Simulation summary

- NiAg$_2$Cu$_4$ (space group No. 107), (100) surface plane, d$_{slab}$ = 4.1 Å: r2SCAN+rVV10 maximum atom-resolved spin moment 0.894 μ_B